Computed values

Within HSE06 on r2SCAN+rVV10 geometries, rock salt AlN with Mg on 12.5% of the cation sites and compensating vacancies on 4.17% of the N sites (stress-free, one quasi-random Al42Mg6N46 cell) (remark: not checked against measurements) is found to have a valence band offset relative to the wurtzite phase (anion-aligned) of 0.51 eV and an E_CBM − E_CBM(wurtzite), aligned at the anions of 0.65 eV.

Within HSE06 on r2SCAN+rVV10 geometries, ZB AlN containing 12.5% beryllium and 12.5% germanium (cation basis) (0 GPa, Al36Be6Ge6N48 quasirandom supercell, single configuration) (remark: not checked against measurements) is found to have a valence band offset relative to the wurtzite phase (anion-aligned) of -0.33 eV and an E_CBM − E_CBM(wurtzite), aligned at the anions of -0.64 eV.